formula, symmetry, case, theory, remark, calculated band gap [eV], measured
ZnRu4Ti5, "P4/mmm, no. 123", -, HSE06, -, 0.00, -
Ta4Mo, R-3m, "(10-11) surface, 11.5 Å film", HSE06, -, 0.00, -
AuCu2RuLa4, "Pmm2, no. 25", -, HSE06, -, 0.00, -
Nb2Fe2O7 (010) surface, "C2/m, no. 12", 4.0 Å film, PBEsol+DMFT, -, 1.92, -
Y2CaTe3 (11-20) surface, "P-3m1, no. 164", 10.9 Å film, HSE06, -, 0.00, -
In5Zr4Sc, "P4/mmm, no. 123", -, HSE03, -, 0.00, -
Pt3Au2Cu4, C2/m, "(100) surface, 16.0 Å film", HSE06, -, 0.00, -
corundum-type divanadium trioxide (10-11) surface, "R-3c, no. 167", 7.9 Å film, HSE06, doubtful, 0.52, "bulk V2O3 (phase not stated): band gap = 0.6 eV (approximate, insulating phase below about 150 K)"
TiHfS4, "P2_1, no. 4", -, HSE12, -, 1.39, -
RhTi2 (001) surface, "I4/mmm, no. 139", 9.7 Å film, HSE06, -, 0.00, "bulk RhTi2 (phase not stated): band gap = 0 eV (a metal, no gap)"
Cu5Rh (110) surface, "P4/mmm, no. 123", 5.5 Å film, HSE06, -, 0.00, -
YZn2Ga2, I4/mmm, "(100) surface, 12.1 Å film", r2SCAN, -, 0.00, -
Hf2S3Te, "Pm, no. 6", "isolated sheet, 1 layer", r²SCAN+rVV10, -, 0.23, -
SnNiY (10-10) surface, "P-62m, no. 189", 12.5 Å film, HSE06, -, 0.00, -
SnGe5 (010) surface, "P2_1/m, no. 11", "4.1 Å film, hydrogen-capped", HSE06, -, 2.40, -
Hf2MnIn2S6, "C2/m, no. 12", -, AM05, -, 0.43, -
TiNb4, C2/m, -, HSE06, -, 0.00, -
HfNb2Pd15Si3, Cmmm, -, HSE06, -, 0.00, -
In8Ag3Au, "Pm-3m, no. 221", -, HISS, -, 0.00, -
Ti2RuAu, P4/mmm, "(110) surface, 4.3 Å film", HSE12s+SOC, -, 0.00, -
WNbS2Te2, "Cm, no. 8", "isolated sheet, 2 layers", r²SCAN+D3(BJ), -, 0.00, -
Ga2La3Ge4, -, "thin film exposing the (001) face, about 8 Å thick (on the ordered crystal's own axes), with In for the outermost Ga", HSE06, -, 0.00, -
Fe3Ni8, C2/m, "(001) surface, 8.6 Å film", HSE06, -, 0.00, -
ZnCdBeTe3, "P3m1, no. 156", -, HSE06, -, 2.06, -